{"compound": "InGaZnO4 quenched into the amorphous state at 3 K ps⁻¹", "system": "Ga atom (bonded to 5 O; 3.79 Å from the defect) at interstitial H (charge -1; as H on metal; nearest metals In at 1.7 Å, Zn at 2.5 Å, Ga at 2.7 Å, Ga at 2.7 Å and Ga at 3.6 Å)", "method": "LAK on r2SCAN geometries", "remark": "such values missed their lab check; a learned potential made the glass; usually not the lowest form at this charge; includes a lasting rearrangement of the glass", "⁷¹Ga quadrupolar coupling constant C_Q [MHz]": -10.3}
{"compound": "In-Ga-O in the amorphous phase (In:Ga at. ratio 1:2)", "system": "In atom (with a share of the trapped electrons; neighbours O at 2.14, 2.24, 2.37, 2.41 and 2.47 Å; nearest metal In at 2.72 Å; 2.52 Å from the defect) at an O vacancy holding one H (charge -1; as H on metal; the missing O was bonded to 2 In and 2 Ga; nearest metals Ga at 1.9 Å, Ga at 2.4 Å, In at 2.5 Å, In at 2.6 Å and In at 2.7 Å)", "method": "r²SCAN", "remark": "not checked against measurements; a learned potential made the glass; metals trap two of the electrons, and in HSE06 such forms are almost never as stable as charge +1; without the cell's charged background, about 0.2 eV higher per unit of positive charge; with the core hole its sign may differ", "In 1s BE shift (initial state only) vs. mean In BE of the defect-free film [eV]": 0.54, "initial-state In 1s core-level binding energy shift relative to the same atom in the defect-free structure [eV]": 0.29}
{"compound": "12.3 C atoms per nm² between two hcp Ru(0001) crystals", "system": "written bottom/top, parallel close-packed rows", "method": "r²SCAN", "remark": "an idealized interface", "mean Bader charge of the interlayer's C atoms [e]": -0.77, "shortest C-Ru contact [Å]": 2.06}
{"compound": "the reactant complex of the gas-phase silylation Ti(N(CH3)2)4 + SiH4 → Ti(N(CH3)2)3(SiH3) + HN(CH3)2", "system": "singlet", "method": "ωB97X-D3(BJ)", "H–N distance (bond formed in the reaction) [Å]": 2.89, "hydrogen-nitrogen bond order from Mayer analysis for the bond that the reaction forms": 0.00}
{"compound": "O interstitial near the amorphous SiO2/amorphous InGaZnO4 interface", "system": "in the amorphous InGaZnO4 layer, 6.2 Å away from interface 2, +2 state bound to 1 In + 1 O + 1 Zn, -2 state to 2 Ga + 1 In + 1 Zn", "method": "HSE06", "remark": "one site in one model; a metastable level; not converged with the cell's size; an unsure charge correction; this method missed its lab check", "E(+2/+1) − E_V, with E_V of amorphous InGaZnO4 [eV]": 1.53, "separation between the amorphous InGaZnO4 conduction-band edge and the +2/+1 trap level, E_C − E_t [eV]": 1.09, "E(+2/+1) − E_V, with E_V of amorphous SiO2 [eV]": 2.71, "separation between the amorphous SiO2 conduction-band edge and the +2/+1 trap level, E_C − E_t [eV]": 4.76}
{"compound": "the reaction N2* → 2 N* on Si-terminated tetragonal MoSi2(112) precovered with 9.7 N per nm²", "system": "1.24 nm² cell", "method": "harmonic transition-state theory on optB88-vdW//rev-vdW-DF2", "remark": "the same calculation in rev-vdW-DF2 missed its lab check on clean surfaces' barriers; the surface itself rearranges; the layer rearranges into a lower form than its reference; the layer has a lower arrangement that the search missed; may include a further rebuilding of the surface", "log₁₀(k_−1/s⁻¹), reverse step, per site with θ = 1 for each reacting adsorbate, T = 300 °C": -2.6}
{"compound": "Hf-doped zinc-blende Al0.67Sc0.33N (12.5% of cation sites) with 4.17% compensating cation vacancies", "system": "fully relaxed Al24Sc16Hf6N48 supercell, one special quasi-random structure", "method": "r2SCAN+rVV10", "mean net Bader charge of Al [e]": 2.48, "mean net Bader charge of Sc [e]": 1.87, "mean net Bader charge of Hf [e]": 2.27, "mean net Bader charge of N [e]": -2.15}
{"compound": "interface of fcc Al(111) with overlying CsCl-type IrAl(110)", "system": "ordered bottom → top, 13:7 lateral supercell, strained ≤1.1%, close-packed directions in parallel", "method": "r²SCAN", "remark": "this method missed its lab check; an idealized interface", "W_ad of the Al/IrAl interface with Al below [J m⁻²]": 2.87}